Computed values

Formula  Symmetry  System  Method  Result
rhombohedral Ag3Au3Nb2Te8  #160  -  HSE06  calculated least direct gap 1.80 eV
tetragonal PdPtTeSe  #94  -  HSE06  volume 22 Å³ per atom
rhombohedral Li2La3Se4  #166  -  r2SCAN+rVV10  density 5.55 g/cm³; energy above competing phases 34 meV/atom; cohesive energy 4.92 eV/atom; states at Fermi level 0.50 per eV per atom
orthorhombic B2AsP  #31  -  r2SCAN  net moment 0.0 μB per atom
trigonal Li2Y2MgHfZr3N8  #156  -  r2SCAN  energy of formation -1.7 eV per atom
BiCuOSe  P4/nmm  (100) surface  r2SCAN  surface energy 0.5 J/m²
triclinic Sr8Bi6PaSbO24  #2  wavelength: 580, thickness: 600, diameter: 10, bias: 0.5, gap: HSE06, bands: semilocal  HSE06, with r2SCAN's spin-orbit correction  calculated band gap in the photodiode 1.30 eV
tetragonal Li3Mg4Ti2Nb3Ag6Sn2  #123  -  r2SCAN  net moment 0.0 μB per atom